First-principles data

r²SCAN predicts that silicon carbide (SiC) [F-43m] (in compression along [111], other stresses relaxed) has a transverse strain (along [1-10], at 0.8% compressive strain) of 0.1 %, a transverse strain (along [1-10], at 2% compressive strain) of 0.2 %, a transverse strain (along [1-10], at 4% compressive strain) of 0.4 %, a transverse strain (along [1-10], at 6% compressive strain) of 0.7 %, a transverse strain (along [1-10], at 8% compressive strain) of 1.0 % and a transverse strain (along [1-10], at 10% compressive strain) of 1.3 %.
HSE06 on r2SCAN geometries gives an O atom (bonded to 2 In and 2 Ga at 1.90 to 2.49 Å) in a-In-Ga-O (cation ratio In:Ga = 1:2) (defect-free, quenched sample 6) (remark: such values missed their lab check; a learned potential made the glass) a quadrupole coupling C_Q of ¹⁷O of -3.61 MHz.
LAK on r2SCAN geometries gives AlN in the P63mc structure containing 6.7×10²⁰ sulfur impurities per cubic centimeter on 1.39% of the nitrogen lattice positions (periodic array of neutral dopants, at the undoped r2SCAN lattice, site symmetry m, no spin-orbit coupling) (remark: not checked against measurements) a magnetic moment per dopant of 1 μB, a magnetic moment on S of 0.00 μB and a magnetic moment on S's neighbors of 0.12 μB.
r2SCAN+rVV10 with spin–orbit coupling gives Al adatom on a freestanding GaTe monolayer (remark: depends on the cell's size; the same atoms are lower as another defect; such values missed their lab check) a transition level above valence band (0/-1) of 1.87 eV, a transition level below conduction band (0/-1) of -0.16 eV and a transition level relative to the vacuum level (0/-1) of -3.54 eV.
HSE06 predicts that C_O-H complex near the a-Al2O3/a-InGaZnO4 interface (0.1 Å into the amorphous InGaZnO4 from interface 2) (remark: one site in one model; includes a wider rearrangement of the stack; an unsure charge correction; its depth differs with its charge; the defect moves or rebonds away from this site; not checked against measurements) has a binding energy (positive if bound) relative to a free H atom (charge +3 before and after) of 3.76 eV and a binding energy (positive if bound) relative to a free H atom (Fermi level at the CBM of amorphous InGaZnO4) of 2.89 eV.
r2SCAN+rVV10 gives polar Pca2₁ Hf0.5Zr0.5O2 containing Be on 3.12% of cation sites together with compensating O-site vacancies on 1.56% of O sites ((111) film at +2% biaxial strain, one quasi-random Zr16Hf15BeO63 cell, uniform polarization reversal with oxygen crossing the cation planes, through Pbcm) a mean travel of the anions relative to the cations of 0.837 Å and an effective charge of an anion over its travel of -1.95 e.
HSE06 at r2SCAN's lattice predicts that a F_N center in alpha-gallium nitride (charge 0, C1 symmetry, local vibrational mode: the only one, in a phonon gap) (remark: its lab check passed, but had no case like this) has a harmonic wavenumber of 418 cm-1.
r2SCAN+rVV10//rev-vdW-DF2 predicts that Si2H6* → SiH3SiH2* + H* on I-precovered, Si-terminated TaSi2(10-12) (6.5 I/nm²) (1.53 nm² cell) (remark: the same calculation in rev-vdW-DF2 missed its lab check on clean surfaces' barriers; the surface itself rearranges; the layer rearranges into a higher form than its reference, and a lower one may exist; the search may have missed a lower arrangement of the layer; any barrier to entering the layer is left out) has an energy of the transition state relative to the gas-phase reactant of 0.91 eV.
r²SCAN predicts that Nb on Ga's site in zinc-blende GaP [F-43m] (in its lowest form at each charge) (remark: not checked against measurements) has a relaxation volume (charge 0) of 7.8 Å³, a slope of the formation energy with tensile biaxial strain in the (001) plane (charge 0) of -49 meV/% and a slope of the formation energy with tensile strain under uniaxial stress along [110] (charge 0) of -24 meV/%.
HSE06-D3//r2SCAN+rVV10 gives dicobalt hexacarbonyl tert-butylacetylene adsorbed on hydroxylated hexagonal La2O3(0001), with 10.0 OH per nm² (coverage 0.83 per nm², intact) (remark: not checked against measurements; one of several forms of this termination; the surface is metastable, as it has a lower form; a bond of the surface opens) an adsorption energy (negative if bound) of -2.09 eV.
r2SCAN-D4//rev-vdW-DF2 gives the sublimation 1/2 Ga2(CH2SiMe3)4(dmae)2(s) → GaC12H32NOSi2(g) (CH2SiMe3 has SMILES C[Si](C)(C)[CH2-]) (molecular crystal, space group C2/c, 2 formula units per primitive cell, hypothetical packing copied from the In analogue) (remark: the same calculation in rev-vdW-DF2 missed its lab check on differences between like compounds) a static sublimation energy (no vibrations) of 118.9 kJ/mol and a sublimation enthalpy at 298 K (estimated as the static energy minus 2RT) of 114.0 kJ/mol.
r2SCAN molecular dynamics predicts that the recoil ejection of S from the surface of clean Cu(111) surface after addition of 1.5 S/nm² (kick along the outward normal to the S atom, which has 3 S-Cu bonds to the surface and is outermost, 0.66 nm² cell at 0 K) (remark: this method missed its lab check on differences between elements' cohesive energies; from the kinematics of one elastic head-on hit from behind, so not a sputtering threshold) has a minimum He ion energy to give the threshold recoil of 12.4 eV, a minimum Ne ion energy to give the threshold recoil of 5.14 eV, a minimum Ar ion energy to give the threshold recoil of 4.93 eV, a minimum Kr ion energy to give the threshold recoil of 6.09 eV, a minimum Xe ion energy to give the threshold recoil of 7.73 eV and a minimum electron energy to give the threshold recoil of 66.8 keV.